Calculated properties

KLaBaF6 [P3]; RS-DDH; theoretical electronic band gap 11.5 eV
Ag2ScGaSe2Te2 [C2]; GGA-PBEsol (remark: doubtful); average electron effective mass 0.29 mₑ
VTiGe4 [C2/m]; HSE06 (remark: without LO-TO splitting); maximum zone-center phonon frequency (no LO-TO splitting) 265 cm^-1
Rb2HOBr [P21/m], uniaxial strain ε = -1% along [001]; GGA-PBEsol; E(ε) − E(0) 0.184 meV per atom; longitudinal stress in uniaxial tension (+) or compression (−) -0.230 GPa